First-principles data

Task: estimate the optB88-vdW//rev-vdW-DF2 result for Rh(hfac)(CO)2 adsorbed on Rh(111) precovered with 23.5 B per nm² (1.57 nm² cell, hfac: hexafluoroacetylacetonate) (remark: the same calculation in rev-vdW-DF2 missed its lab check on clean surfaces; the surface itself rearranges; the layer has a lower arrangement that the search missed; the search may have missed a lower arrangement of the layer).
Answer: adsorption energy (negative if bound) -3.33 eV and change in adsorption energy from the clean surface (positive if weaker) 0.08 eV

Task: estimate the optB88-vdW//rev-vdW-DF2 result for SiH3CH3 on the CH3O-modified NbSi2(10-12) slab (silicon termination, initial CH3O surface density 7.8 per nm²) (1.53 nm² surface supercell) (remark: the same calculation in rev-vdW-DF2 missed its lab check on clean surfaces; the surface itself rearranges; an adsorbed state may be short-lived).
Answer: adsorption energy (negative if bound) -0.35 eV

Task: estimate the RPBE-D3//r²SCAN+rVV10 result for Hf(NMe2)4 adsorbed on GaAs(100)-(2×2), ending in As-S pairs (coverage 0.78 per nm², intact) (remark: not checked against measurements; a bond of the surface opens).
Answer: adsorption energy (negative if bound) -1.03 eV

Task: estimate the vdW-DF2 result for dicobalt hexacarbonyl tert-butylacetylene adsorbed on Ir(111), with a quarter layer of O in fcc hollows (2×2) (associative (non-dissociative) adsorption at 0.98 nm⁻²) (remark: not checked against measurements; at best metastable, as a reacted form is lower in r2SCAN+rVV10).
Answer: adsorption energy (negative if bound) -0.24 eV

Task: estimate the RPBE-D3//r²SCAN+rVV10 result for AlMe2(OiPr) adsorbed on Si(111), with one CH3 on each top Si atom (associative (non-dissociative) adsorption at 0.87 nm⁻²) (remark: not checked against measurements; counts from the monomer, though the vapour can be largely dimers).
Answer: adsorption energy (negative if bound) -0.46 eV

Task: estimate the r²SCAN+rVV10//rev-vdW-DF2 result for IrCl3 on Si-terminated IrSi(011) (cell axes b < a < c) pre-covered with 8.3 I/nm² (1.57 nm² surface supercell) (remark: the same calculation in rev-vdW-DF2 missed its lab check on clean surfaces; the layer rearranges into a higher form than its reference, and a lower one may exist; it may split as it lands).
Answer: adsorption energy (negative if bound) -2.65 eV

Q: What does rev-vdW-DF2 give for SiCl4_ad on the CoSi(100) facet terminated by both Co and Si and already bearing Cl adatoms at an areal density of 6.8 nm⁻² (1.17 nm² surface supercell) (remark: this method missed its lab check on clean surfaces)?
A: The adsorption energy (negative if bound) is -0.36 eV.

Task: estimate the rev-vdW-DF2//r²SCAN+rVV10 result for SiF4/Ge(100)-(2×1) with OH and H on opposite ends of each dimer and every OH on the same side of the row (associative (non-dissociative) adsorption at 0.78 nm⁻²) (remark: not checked against measurements).
Answer: adsorption energy (negative if bound) -0.54 eV